Simulation summary

* the aqueous cleavage of the Hf-O bond of Hf(OSiH3)2(OH)-OSiH3 (a cluster model of a silicate of Hf) by HF with H3O⁺, 3 further explicit waters, etchant at 1 mol/L, its parts already together, a path on which the metal first binds the new group: PBE0-D3(BJ)/SMD//B3LYP-D4 (remark: this method missed its lab check; includes the metal's uptake of water; the metal may hold too few waters; forms with a further bridge, which can be much lower, were left out) free energy of the pre-reaction complex with respect to the isolated reactants at 25 °C -56.1 kJ/mol, free energy of TS1 (Hf–F formation with H transfer) relative to the isolated reactants at 25 °C -21.0 kJ/mol, relative Gibbs energy of intermediate 1 (bond intact, new group other than H2O on the metal center, 25 °C, separated reactants = 0) -68.2 kJ/mol, relative free energy of the bond-intact second intermediate bearing a new non-aqua ligand on the metal (25 °C, sum of isolated reactants set to zero) -75.2 kJ/mol, ΔG‡ for Hf-O bond cleavage via TS3 measured from the separated reactants at 25 °C -45.2 kJ/mol, relative free energy of the product complex (PC) at 25 °C, with the sum of the isolated reactants set to zero -76.0 kJ/mol
* aqueous cleavage of the Si-B bond of SiH2(OH)-BH3⁻ (a cluster model of boron-doped silicon) by F⁻ with NH4⁺, 1 M pre-complexed etchant, +3 explicit H2O, direct reaction, no adduct formed: DLPNO-CCSD(T)/CBS//B3LYP-D4 plus ωB97M-V/SMD solvation (remark: this method missed its lab check) free energy of the pre-reaction complex with respect to the isolated reactants at 25 °C 26.1 kJ/mol, Gibbs free energy of TS1 relative to the separated reactants (2 H transfers) at 25 °C 127.4 kJ/mol, free energy ΔG of the first reaction intermediate (scissile bond intact) relative to the separate reactants at 25 °C 58.7 kJ/mol, ΔG(TS2, 2 H transfers) vs. separated reactants at 25 °C 72.0 kJ/mol, free energy of the second intermediate with respect to the isolated reactants, bond unbroken, 25 °C 51.9 kJ/mol, Gibbs energy of the third transition state relative to the separated reactants (Si-F forms and Si-B breaks, 25 °C) 63.3 kJ/mol
* Si–H oxidation in SiH(SiH₃)F–H (Si cluster model) by CH3CO3H(aq), reactants plus 3 explicit H2O, etchant conc. 1 M, multistep oxidative route: ωB97M-V/C-PCM//B3LYP-D4 (remark: this method missed its lab check) free energy of the pre-reaction complex with respect to the isolated reactants at 25 °C 24.2 kJ/mol, free energy of TS1 (Si–O formation with H transfer) relative to the isolated reactants at 25 °C 45.1 kJ/mol, Gibbs energy of the addition intermediate at 25 °C measured from the isolated reactants 49.8 kJ/mol, Gibbs free energy of TS2 (H–O formation, Si–H and O–O cleavage, H transfer) relative to the separated reactants at 25 °C 95.1 kJ/mol, relative free energy of the product complex (PC) at 25 °C, with the sum of the isolated reactants set to zero -422.5 kJ/mol
* reaction in which H₃PO₄ cleaves the Ge–N bond of GeF₃-NH₂, a model fragment of an oxidised germanium nitride surface, in an aqueous medium, 3 additional explicit water molecules, 1 M etchant, associative mechanism: ωB97M-V/SMD//B3LYP-D4 (remark: this method missed its lab check) free energy of the pre-reaction complex with respect to the isolated reactants at 25 °C 29.0 kJ/mol, Gibbs free energy at 25 °C of adduct intermediate Int1 referenced to the infinitely separated reactants -48.1 kJ/mol, ΔG of TS2 vs. separated reactants (Ge–O formation, 25 °C) -33.3 kJ/mol, free energy of intermediate 2 (an adduct) with respect to the isolated reactants at 25 °C -93.5 kJ/mol, free energy of TS3 with respect to the isolated reactants at 25 °C for Ge–N bond cleavage with 3 hydrogen transfers -2.8 kJ/mol, relative free energy of the product complex (PC) at 25 °C, with the sum of the isolated reactants set to zero -79.9 kJ/mol
* the aqueous cleavage of the Si-O bond of Si(OSiH3)F2-OSiH3 (a cluster model of SiO2) by OH⁻, no further explicit waters, etchant at 1 mol/L, associative path: r²SCAN-D4/SMD//B3LYP-D4 (remark: this method missed its lab check; with so few waters the separated reactants lie too high, so the etchant seems too reactive) free energy of the pre-reaction complex with respect to the isolated reactants at 25 °C 14.8 kJ/mol, ΔG_TS1 relative to the sum of the isolated reactants (Si–O bond making, T = 25 °C) 34.0 kJ/mol, Gibbs energy of the addition intermediate at 25 °C measured from the isolated reactants -113.5 kJ/mol, ΔG_TS2 (Si-O breaking + H transfer, T = 25 °C, relative to the free reactants) -46.5 kJ/mol, relative free energy of the product complex (PC) at 25 °C, with the sum of the isolated reactants set to zero -82.0 kJ/mol
* the aqueous cleavage of the Si-O bond of Si(OH)F2-OSiH3 (a cluster model of SiO2) by water, 1 further explicit water, in pure water, associative path: ωB97M-V/C-PCM//B3LYP-D4 (remark: this method missed its lab check) free energy of the pre-reaction complex with respect to the isolated reactants at 25 °C 7.6 kJ/mol, ΔG_TS1 relative to the sum of the isolated reactants (Si–O bond making, T = 25 °C) 27.7 kJ/mol, Gibbs free energy at 25 °C of adduct intermediate Int1 referenced to the infinitely separated reactants 29.3 kJ/mol, Gibbs free energy change from the isolated reactants to the second transition state (hydrogen transfer) at 25 °C 79.1 kJ/mol, free energy of intermediate 2 (an adduct) with respect to the isolated reactants at 25 °C 69.2 kJ/mol, Gibbs energy of the third reaction intermediate (adduct) minus the summed Gibbs energies of the individual reactants at 25 °C 42.2 kJ/mol
* aqueous-phase Si–N bond cleavage by H2O in the silicon nitride model cluster SiF₃-N(SiH₃)₂, with 1 more explicit water, in pure H2O, adduct-forming associative path: ωB97M-V/C-PCM//B3LYP-D4 (remark: this method missed its lab check) free energy of the pre-reaction complex with respect to the isolated reactants at 25 °C 26.7 kJ/mol, Gibbs free energy at 25 °C of adduct intermediate Int1 referenced to the infinitely separated reactants 25.9 kJ/mol, ΔG(TS2, 2 H transfers) vs. separated reactants at 25 °C 73.1 kJ/mol, free energy of intermediate 2 (an adduct) with respect to the isolated reactants at 25 °C 1.5 kJ/mol, ΔG‡ for Si-N bond cleavage via TS3 measured from the separated reactants at 25 °C 7.4 kJ/mol, relative free energy of the product complex (PC) at 25 °C, with the sum of the isolated reactants set to zero -11.0 kJ/mol
* aqueous-phase water attack that cleaves the Si-O bond of a low-k carbon-doped oxide model (the Si(CH₃)₂(OH)-OH cluster), associative pathway in pure water, 3 extra explicit H2O: DLPNO-CCSD(T)/CBS//B3LYP-D4 plus ωB97M-V/SMD solvation (remark: this method missed its lab check) free energy of the pre-reaction complex with respect to the isolated reactants at 25 °C 14.5 kJ/mol, G_rel of the 1st TS (Si–O formation with 3-fold H transfer, 25 °C, separated reactants as reference) 140.7 kJ/mol, Gibbs free energy at 25 °C of adduct intermediate Int1 referenced to the infinitely separated reactants 124.5 kJ/mol, free energy of intermediate 2 (an adduct) with respect to the isolated reactants at 25 °C 146.9 kJ/mol, Gibbs energy of the third reaction intermediate (adduct) minus the summed Gibbs energies of the individual reactants at 25 °C 125.5 kJ/mol, Gibbs free energy of TS4 relative to the separated reactants (Si-O cleavage, 3 H transfers) at 25 °C 139.4 kJ/mol
* reaction of the F⁻ anion with Ga(NH₂)₂(NH₃)–NHGa(NH₂)₂(NH₃) (model compound for GaN) that cleaves the Ga–N linkage in water, 3 additional explicit waters, etchant concentration 1 mol/L, via initial coordination of the entering group to the metal: r²SCAN-D4/SMD//B3LYP-D4 (remark: this method missed its lab check; includes the metal's uptake of water; the metal may hold too few waters; forms with a further bridge, which can be much lower, were left out) free energy of the pre-reaction complex with respect to the isolated reactants at 25 °C -51.7 kJ/mol, ΔG_TS1 relative to the sum of the isolated reactants (Ga–F bond making, T = 25 °C) -6.7 kJ/mol, G_rel of the intermediate after coordination of a new non-water ligand to the metal and before bond cleavage (25 °C, reference: separated reactants) -24.9 kJ/mol, Gibbs free energy change ΔG on going from the separated reactants to the second TS (Ga–N scission) at 25 °C 1.1 kJ/mol, relative free energy of the product complex (PC) at 25 °C, with the sum of the isolated reactants set to zero -30.1 kJ/mol
* the aqueous cleavage of the Si-O bond of Si(OH)2F-OSi(OH)3 (a cluster model of SiO2) by water, 2 further explicit waters, in pure water, associative path: ωB97M-V/SMD//B3LYP-D4 (remark: this method missed its lab check) free energy of the pre-reaction complex with respect to the isolated reactants at 25 °C 3.3 kJ/mol, ΔG_TS1 relative to the sum of the isolated reactants (Si–O bond making, T = 25 °C) 29.1 kJ/mol, Gibbs free energy at 25 °C of adduct intermediate Int1 referenced to the infinitely separated reactants 28.9 kJ/mol, free energy of intermediate 2 (an adduct) with respect to the isolated reactants at 25 °C 59.0 kJ/mol, Gibbs energy of the third reaction intermediate (adduct) minus the summed Gibbs energies of the individual reactants at 25 °C 48.2 kJ/mol, ΔG(TS4) vs. separated reactants (Si–O cleavage, 25 °C) 49.4 kJ/mol
* oxidative attack of ClO⁻ on the Si–Si bond of the SiH₂F–SiH₃ cluster model of Si in water, reactants plus 3 explicit H2O, etchant conc. 1 M, multistep oxidative route: ωB97M-V/SMD//B3LYP-D4 (remark: this method missed its lab check) free energy of the pre-reaction complex with respect to the isolated reactants at 25 °C 35.1 kJ/mol, Gibbs energy of the addition intermediate at 25 °C measured from the isolated reactants -8.4 kJ/mol, Gibbs energy of the second transition state relative to the separated reactants (Si-O forms, Si-Si breaks and O-Cl breaks, 25 °C) 25.0 kJ/mol, relative free energy of the product complex (PC) at 25 °C, with the sum of the isolated reactants set to zero -490.7 kJ/mol
* aqueous-phase scission of the Si-C linkage by HF in the Si(CH₃)(OH)₂-CH₃ cluster representing a low-κ SiCOH dielectric, microsolvated by 3 additional H2O, c(etchant) = 1 mol/L, dissociative path: r²SCAN-D4/SMD//B3LYP-D4 (remark: this method missed its lab check) free energy of the pre-reaction complex with respect to the isolated reactants at 25 °C 13.7 kJ/mol, Gibbs energy of the first transition state relative to the separated reactants (Si-C breaks and 3 H transfers, 25 °C) 145.9 kJ/mol, Gibbs free energy of the intermediate (bond cleaved, nothing in its place) relative to the separated reactants at 25 °C 103.6 kJ/mol, relative free energy of the product complex (PC) at 25 °C, with the sum of the isolated reactants set to zero -102.3 kJ/mol